Formula & Symmetry & Case & Method & Remark & Result \\
\hline
rhombohedral barium titanium oxide & R3m, No. 160 & Au_Ti center, each chemical potential set to the energy per atom of the pure element & hybrid DFT (HSE06) & a hybrid suits this metal reservoir poorly; not checked against measurements & formation energy (E_F = E_g/2) 11.15 eV; equilibrium charge state for a mid-gap Fermi level -1 e; charge-state +1 formation energy (E_F at the VB maximum) 9.98 eV; charge-state -1 formation energy (E_F at the VB maximum) 13.23 eV; charge-state -2 formation energy (E_F at the VB maximum) 15.48 eV; charge-state -3 formation energy (E_F at the VB maximum) 18.26 eV \\
cubic MgZn₃Se₄ & P4̄3m, No. 215 & Moᵢ center, chemically ordered alloy, elemental reservoirs (Δμ_i = 0 for all species) & rev-vdW-DF2 with HSE06 band edges & a lower state may be missing; not checked against measurements & formation energy (E_F = E_g/2) 3.91 eV; equilibrium charge state for a mid-gap Fermi level 2 e \\
triclinic Ge₄Se₃S & P1̄, No. 2 & Mgᵢ center, chemically ordered alloy, elemental reservoirs (Δμ_i = 0 for all species) & r²SCAN+rVV10 with HSE06 band edges & a lower state may be missing; not checked against measurements & formation energy (E_F = E_g/2) 0.01 eV; equilibrium charge state for a mid-gap Fermi level 2 e \\
cubic zinc telluride & F4̄3m, No. 216 & Er_Zn center, each chemical potential set to the energy per atom of the pure element & hybrid DFT (HSE06) & the guest's 4f shell is frozen; not checked against measurements & formation energy (E_F = E_g/2) -0.59 eV; equilibrium charge state for a mid-gap Fermi level 1 e; charge-state +1 formation energy (E_F at the VB maximum) -1.75 eV; charge-state -1 formation energy (E_F at the VB maximum) 2.46 eV \\
Ga3AlP4 & P-43m & Zr on Al's site, an ordered alloy, with the pure elements as reservoirs & hybrid DFT (HSE06) & a hybrid suits this metal reservoir poorly; not checked against measurements & formation energy (E_F = E_g/2) 1.11 eV; equilibrium charge state for a mid-gap Fermi level 1 e; charge-state +1 formation energy (E_F at the VB maximum) -0.04 eV; charge-state 0 formation energy (E_F at the VB maximum) 1.39 eV; charge-state -1 formation energy (E_F at the VB maximum) 3.50 eV \\
cubic InAl₃As₄ & P4̄3m, No. 215 & La_Al center, chemically ordered alloy, elemental reservoirs (Δμ_i = 0 for all species) & hybrid DFT (HSE06) & a hybrid suits this metal reservoir poorly; not checked against measurements & formation energy (E_F = E_g/2) -0.02 eV; equilibrium charge state for a mid-gap Fermi level 0.00 e; charge-state 0 formation energy (E_F at the VB maximum) -0.02 eV \\
orthorhombic silicon carbodiimide nitride & Aea2, No. 41 & Crᵢ center, each chemical potential set to the energy per atom of the pure element & r²SCAN with HSE06 band edges & a lower state may be missing; not checked against measurements & formation energy (E_F = E_g/2) 2.11 eV; equilibrium charge state for a mid-gap Fermi level 1 e \\
anosovite-type tritantalum pentanitride & - & Co_Ta center, 4c site, 6 nitrogen neighbours, average distance 2.08 Å, chemical potentials fixed at the pure-element values & rev-vdW-DF2 with HSE06 band edges & not checked against measurements & formation energy (E_F = E_g/2) 6.05 eV; equilibrium charge state for a mid-gap Fermi level 2 e \\
monoclinic Al₇BN₈ & Cm, No. 8 & Tiᵢ center, chemically ordered alloy, elemental reservoirs (Δμ_i = 0 for all species) & rev-vdW-DF2 with HSE06 band edges & a lower state may be missing; the guest may have taken a host atom's site; not checked against measurements & formation energy (E_F = E_g/2) 1.66 eV; equilibrium charge state for a mid-gap Fermi level 2 e \\
Bi3SbTe6 & R-3m & Ge on Te's site, an ordered alloy, on the 6c site with 3 Bi neighbours at a mean 3.07 Å, with the pure elements as reservoirs & r²SCAN+rVV10 with HSE06 band edges & not checked against measurements & formation energy (E_F = E_g/2) 1.70 eV; equilibrium charge state for a mid-gap Fermi level -2 e \\
triclinic Ge₄SeS₃ & P1̄, No. 2 & Ti_Ge center, ordered alloy, Wyckoff position 2i, CN = 3 (S), d_avg = 2.44 Å, Δμ = 0 relative to the pure elements & r²SCAN+rVV10 with HSE06 band edges & not checked against measurements & formation energy (E_F = E_g/2) -1.43 eV; equilibrium charge state for a mid-gap Fermi level 0.00 e \\
alpha-aluminum trifluoride & - & Br_F center, each chemical potential set to the energy per atom of the pure element & r²SCAN with HSE06 band edges & not checked against measurements & formation energy (E_F = E_g/2) 5.83 eV; equilibrium charge state for a mid-gap Fermi level 0.00 e \\
monoclinic BiSbTe₃ & P2/m, No. 10 & Au_Sb center, chemically ordered alloy, elemental reservoirs (Δμ_i = 0 for all species) & rev-vdW-DF2 with HSE06 band edges & an unsure finite-size correction; not checked against measurements & formation energy (E_F = E_g/2) 0.63 eV; equilibrium charge state for a mid-gap Fermi level -2 e \\
cubic Zn₄SeS₃ & P4̄3m, No. 215 & Ru_Zn center, chemically ordered alloy, elemental reservoirs (Δμ_i = 0 for all species) & hybrid DFT (HSE06) & a hybrid suits this metal reservoir poorly; not checked against measurements & formation energy (E_F = E_g/2) 2.89 eV; equilibrium charge state for a mid-gap Fermi level 0.00 e; charge-state +2 formation energy (E_F at the VB maximum) 1.31 eV; charge-state +1 formation energy (E_F at the VB maximum) 1.78 eV; charge-state 0 formation energy (E_F at the VB maximum) 2.89 eV; charge-state -1 formation energy (E_F at the VB maximum) 4.96 eV \\
B-tantalum(V) oxide & - & As_O center, 8f position, 2-fold Ta coordination at mean distance 1.92 Å, μ_i set to the elemental phases & rev-vdW-DF2 with HSE06 band edges & an unsure finite-size correction; not checked against measurements & formation energy (E_F = E_g/2) 3.48 eV; equilibrium charge state for a mid-gap Fermi level 5 e \\
cubic MgZn₇Se₈ & F4̄3m, No. 216 & Ca_Zn center, ordered alloy, 4b site with 4 Se nearest neighbors at an average distance of 2.47 Å, chemical potentials set to those of the pure elements & rev-vdW-DF2 with HSE06 band edges & not checked against measurements & formation energy (E_F = E_g/2) -1.55 eV; equilibrium charge state for a mid-gap Fermi level 0.00 e \\
cubic InAl₃P₄ & P4̄3m, No. 215 & Gd_Al center, chemically ordered alloy, elemental reservoirs (Δμ_i = 0 for all species) & rev-vdW-DF2 with HSE06 band edges & not converged with the cell's size; the guest's 4f shell is frozen; not checked against measurements & formation energy (E_F = E_g/2) 0.18 eV; equilibrium charge state for a mid-gap Fermi level 0.00 e \\
cubic GaAl₃P₄ & P4̄3m, No. 215 & Nb_Ga center, chemically ordered alloy, elemental reservoirs (Δμ_i = 0 for all species) & hybrid DFT (HSE06) & a hybrid suits this metal reservoir poorly; not checked against measurements & formation energy (E_F = E_g/2) 1.66 eV; equilibrium charge state for a mid-gap Fermi level 0.00 e; charge-state +2 formation energy (E_F at the VB maximum) 0.48 eV; charge-state +1 formation energy (E_F at the VB maximum) 0.75 eV; charge-state 0 formation energy (E_F at the VB maximum) 1.66 eV \\
cubic La2O3 & Ia-3 & H on O's site, with the pure elements as reservoirs & rev-vdW-DF2 with HSE06 band edges & not checked against measurements & formation energy (E_F = E_g/2) 3.85 eV; equilibrium charge state for a mid-gap Fermi level 1 e \\
cubic Al₄Sb₃As & P4̄3m, No. 215 & Si_Al center, chemically ordered alloy, elemental reservoirs (Δμ_i = 0 for all species) & rev-vdW-DF2 with HSE06 band edges & not checked against measurements & formation energy (E_F = E_g/2) 1.10 eV; equilibrium charge state for a mid-gap Fermi level 1 e \\
magnesium aluminum oxide spinel & Fd3̄m, No. 227 & Cd_Al center, each chemical potential set to the energy per atom of the pure element & r²SCAN with HSE06 band edges & not converged with the cell's size; not checked against measurements & formation energy (E_F = E_g/2) 6.40 eV; equilibrium charge state for a mid-gap Fermi level -1 e \\
zinc-blende ZnS & - & Hf_Zn center, each chemical potential set to the energy per atom of the pure element & r²SCAN with HSE06 band edges & not checked against measurements & formation energy (E_F = E_g/2) 0.00 eV; equilibrium charge state for a mid-gap Fermi level 2 e \\
rhombohedral antimony tritelluride & - & Sr_Sb center, each chemical potential set to the energy per atom of the pure element & r²SCAN+rVV10 with HSE06 band edges & an unsure finite-size correction; not checked against measurements & formation energy (E_F = E_g/2) -3.30 eV; equilibrium charge state for a mid-gap Fermi level -1 e \\
galena (lead sulphide) & - & P_S center, each chemical potential set to the energy per atom of the pure element & r²SCAN+rVV10 with HSE06 band edges & not checked against measurements & formation energy (E_F = E_g/2) 1.51 eV; equilibrium charge state for a mid-gap Fermi level -1 e \\
luzonite Ga₃AlAs₄ & P4̄3m, No. 215 & Mnᵢ center, chemically ordered alloy, elemental reservoirs (Δμ_i = 0 for all species) & r²SCAN with HSE06 band edges & a lower state may be missing; not checked against measurements & formation energy (E_F = E_g/2) 1.67 eV; equilibrium charge state for a mid-gap Fermi level 2 e \\
Aurivillius-phase SBT & Cmc2₁, No. 36 & Ba_Ta center, each chemical potential set to the energy per atom of the pure element & rev-vdW-DF2 with HSE06 band edges & not converged with the cell's size; not checked against measurements & formation energy (E_F = E_g/2) 6.95 eV; equilibrium charge state for a mid-gap Fermi level -3 e \\
Al2SbAs & P-4m2 & B on Al's site, an ordered alloy, with the pure elements as reservoirs & hybrid DFT (HSE06) & not checked against measurements & formation energy (E_F = E_g/2) 2.16 eV; equilibrium charge state for a mid-gap Fermi level 0.00 e; charge-state 0 formation energy (E_F at the VB maximum) 2.16 eV \\
rhombohedral yttrium oxide fluoride & - & Liᵢ center, each chemical potential set to the energy per atom of the pure element & rev-vdW-DF2 with HSE06 band edges & a lower state may be missing; not checked against measurements & formation energy (E_F = E_g/2) -0.44 eV; equilibrium charge state for a mid-gap Fermi level 1 e \\
Zn2SnO4 & P4122 & interstitial Au, with the pure elements as reservoirs & rev-vdW-DF2 with HSE06 band edges & a lower state may be missing; not checked against measurements & formation energy (E_F = E_g/2) 3.27 eV; equilibrium charge state for a mid-gap Fermi level 1 e \\
cubic Mg₃CdTe₄ & P4̄3m, No. 215 & Zn_Mg center, chemically ordered alloy, elemental reservoirs (Δμ_i = 0 for all species) & rev-vdW-DF2 with HSE06 band edges & not checked against measurements & formation energy (E_F = E_g/2) 0.95 eV; equilibrium charge state for a mid-gap Fermi level 0.00 e \\
zinc-blende AlP & F-43m & Sr on Al's site, with the pure elements as reservoirs & hybrid DFT (HSE06) & not checked against measurements & formation energy (E_F = E_g/2) 2.11 eV; equilibrium charge state for a mid-gap Fermi level -1 e; charge-state 0 formation energy (E_F at the VB maximum) 2.28 eV; charge-state -1 formation energy (E_F at the VB maximum) 3.25 eV \\
CuAu-ordered GaAlAs2 & P-4m2 & interstitial Fe, an ordered alloy, with the pure elements as reservoirs & hybrid DFT (HSE06) & a lower state may be missing; a hybrid suits this metal reservoir poorly; not checked against measurements & formation energy (E_F = E_g/2) 1.67 eV; equilibrium charge state for a mid-gap Fermi level 1 e; charge-state +2 formation energy (E_F at the VB maximum) 0.51 eV; charge-state +1 formation energy (E_F at the VB maximum) 0.74 eV; charge-state 0 formation energy (E_F at the VB maximum) 2.39 eV \\